First-principles data

Li2Rb2SeTe (space group Imma) by mBEEF => ΔE_mix vs. P4/nmm RbLiTe and P4/nmm RbLiSe 11.55 meV/atom